{"formula": "Li3LaAs2", "sg": "P-3m1, No. 164", "xc": "PBEsol", "minimum optical phonon frequency ω_min at the Γ point (imaginary modes negative) [cm^-1]": 111.0}
{"formula": "Rb2LiMoF6", "sg": "Fm-3m, No. 225", "case": "lattice parameters set to K2LiMoF6 values", "xc": "PET-OMat-S (machine-learned potential)", "minimum optical phonon frequency ω_min at the Γ point (imaginary modes negative) [cm^-1]": 98.34}
{"formula": "GaAl2PAs2", "sg": "P3m1", "xc": "PBEsol", "minimum optical phonon frequency ω_min at the Γ point (imaginary modes negative) [cm^-1]": 60.91, "average lattice thermal conductivity at 300 K [W m-1 K-1]": 30.46, "phonon thermal conductivity perpendicular to the c-axis at 300 K [W m-1 K-1]": 34.56, "lattice thermal conductivity parallel to c (300 K) [W m-1 K-1]": 22.26, "mean phonon thermal conductivity κph at 300 K, excluding phonon-isotope scattering [W m-1 K-1]": 30.78}
{"formula": "PtPdTe3S", "sg": "P3m1, No. 156", "xc": "r2SCAN+D3(BJ)", "minimum optical phonon frequency ω_min at the Γ point (imaginary modes negative) [cm^-1]": 40.74}
{"formula": "Zn6S3Se2Te", "sg": "P3m1, No. 156", "case": "(0001) in-plane biaxial strain of +1.5%", "xc": "HSE06", "minimum optical phonon frequency ω_min at the Γ point (imaginary modes negative) [cm^-1]": 33.20}
{"formula": "awaruite (Ni3Fe)", "case": "under uniaxial strain of -2% in the [110] direction", "xc": "HSE06", "minimum optical phonon frequency ω_min at the Γ point (imaginary modes negative) [cm^-1]": 212.2}
{"formula": "HfPdAgCd", "sg": "F-43m, No. 216", "xc": "PBEsol", "minimum optical phonon frequency ω_min at the Γ point (imaginary modes negative) [cm^-1]": 103.5}
{"formula": "SrCaPd2Ga2", "sg": "P-3m1, No. 164", "xc": "PBEsol", "minimum optical phonon frequency ω_min at the Γ point (imaginary modes negative) [cm^-1]": 66.89}
{"formula": "Zn2Cd3S3Se2", "sg": "R3m, No. 160", "xc": "r2SCAN", "minimum optical phonon frequency ω_min at the Γ point (imaginary modes negative) [cm^-1]": 24.94}
{"formula": "ScW2B6", "sg": "P6/mmm, No. 191", "xc": "PET-OMat-S (machine-learned potential)", "minimum optical phonon frequency ω_min at the Γ point (imaginary modes negative) [cm^-1]": 118.7}
{"formula": "SnZrI6", "sg": "R-3", "xc": "r2SCAN", "minimum optical phonon frequency ω_min at the Γ point (imaginary modes negative) [cm^-1]": 20.52, "mean electronic dielectric constant ε∞": 7.273, "direction-averaged n(0)": 2.697}
{"formula": "SrNa2SiS3Se", "sg": "Cm, No. 8", "xc": "PET-MAD-S 1.6 (machine-learned potential)", "minimum optical phonon frequency ω_min at the Γ point (imaginary modes negative) [cm^-1]": 69.79}